Simulation summary

Task: estimate the DFT-r2SCAN result for a (111) slab of Ca3SnTe4 in P4/mmm, #123.
Answer: surface energy 0.4 J/m^2

Task: estimate the DD-RSH-CAM with spin-orbit coupling result for BCuSSe in I2_12_12_1, #24.
Answer: calculated difference between the lowest direct and fundamental band gaps (E_dir − E_g) in DD-RSH-CAM 0.01 eV

Task: estimate the DFT-r2SCAN result for ClSV in C2/m, #12.
Answer: bulk modulus B_0 24 GPa

Q: What does DFT-r2SCAN give for CuNb2O9Sr3 in C2/m, #12?
A: The modulus of rigidity (G) is 68 GPa and the modulus of elasticity is 177 GPa.

Q: What does r²SCAN, averaged at 300 K, over all directions give for As2Ga2Sr in P2/m, #10?
A: The direction-averaged hole mass is 0.39 m0.

Task: estimate the G0W0 with spin-orbit coupling result for Ag2BeS4Sn in I-4, #82.
Answer: calculated energy band gap 2.1 eV

Q: What does DFT-r2SCAN give for RhSiZr4 in P4/mcc, #124?
A: The formation energy from the elements is -0.7 eV per atom.

Task: estimate the anisotropic Eliashberg theory in r²SCAN result for C5Nb5Ti in Cm, #8 (spin-orbit: if heavy).
Answer: anisotropic Eliashberg T_c (r2SCAN, with any spin-orbit correction) 0.5 K

Q: What does DFT-r2SCAN give for a (100) slab of CoGa in P2_1, #4?
A: The surface energy is 1.5 J/m^2.

Q: What does DD-r²SCANH with spin-orbit coupling give for Cs2CrO4 in Pnma?
A: The calculated energy band gap is 6.6 eV.

Q: What does r²SCAN+rVV10 give for Ga2O9Y4 in P2_1/c, #14?
A: The mass per unit volume is 5.09 g/cm3, the decomposition energy (negative if stable) is 39 meV atom⁻¹ and the E_coh per atom is 6.60 eV per atom.

Task: estimate the DFT-r2SCAN result for La2SeCl2 in R-3m.
Answer: defect-free London length λ_L calculated with r2SCAN, including the spin-orbit correction if any 77 nm, clean-limit coherence length (r2SCAN, with any SOC correction) 697 nm, λ × mean-squared phonon energy from r2SCAN (SOC correction included, if any) 65 meV² and α²F-weighted log-average phonon energy from r2SCAN, including any correction for SOC 9.4 meV